Q: What does HSE06 on r2SCAN geometries give for a Ga atom (bonded to 4 O; 3.07 Å from the defect) at an O vacancy (charge +2; the missing O was bonded to 2 Ga and 1 Zn; nearest metals Zn at 2.8 Å, Ga at 3.0 Å, Ga at 3.1 Å, Ga at 3.1 Å and Zn at 3.1 Å) in InGaZnO4 (amorphous, low density, 5.24 g/cm³) (remark: such values missed their lab check; a learned potential made the glass; includes a lasting rearrangement of the glass)?
A: The nuclear quadrupole coupling constant C_Q of ⁷¹Ga is 23.3 MHz.